Ga4Cu2NiSr [R-3m, #166] / SevenNet-0 (machine-learned potential) (remark: without LO-TO splitting) / highest-frequency Γ mode without LO–TO splitting 215 cm^-1